GGA-PBEsol run on Pt₈CuCo [Cmmm, no. 65] finished: mixing energy relative to CoPt₄ and CuPt₄ in the I4/mmm structure = 25.15 meV per atom, Poisson's ratio (Voigt–Reuss–Hill average) = 0.369, longitudinal wave velocity of the polycrystalline aggregate = 4.318 km s⁻¹, isotropic aggregate VS = 1.966 km s⁻¹, θD from elastic constants = 271.9 K